monoclinic CaYAgS₃ (space group P2₁/m, #11), neutral antisite Ca on the Y sublattice (Ca_Y), 24-atom cell, from the pure elements by mBEEF (remark: doubtful: it includes the strain energy of another functional's geometry) => formation energy 1.93 eV
orthorhombic InAu₂Sb (space group Pmmn, #59) by r²SCAN (remark: doubtful: it includes the strain energy of another functional's geometry) => ΔE_f -0.16 eV/atom
hexagonal Ba₂AgAuAs₂ (space group P-6m2, #187), (11-20)-oriented surface, 6.8 Å film by r²SCAN => mean nearest-neighbour (NN) spacing 2.791 Å, slab thickness between the outermost nuclei 4.804 Å, closest atom–atom distance 2.520 Å
trigonal NbTi₂C₃ (space group P-3m1, #164), (10-10)-oriented surface, 10.7 Å film by GGA-PBEsol => work function φ 3.99 eV
monoclinic PtPd₂Au (space group C2/m, #12), (11-20)-oriented surface, 4.2 Å film by r²SCAN => work function φ 5.00 eV
cubic Sc₂CoGa (space group Fm-3m, #225) by GGA-PBEsol (remark: not the ground state) => frequency of the lowest Γ-point optical mode (negative values denote imaginary frequencies) 74.12 cm-1
Ti₃In, film, in (001) orientation,, about 10 Å thick ({10-10} on the underlying hexagonal axes), with Al for the outermost In by r²SCAN => density of states within about 0.2 eV of the Fermi energy 1.034 states/eV per atom
trigonal AsSeCl (space group P3m1, #156) by HSE06+D3(BJ) => volume 22.9 A^3/atom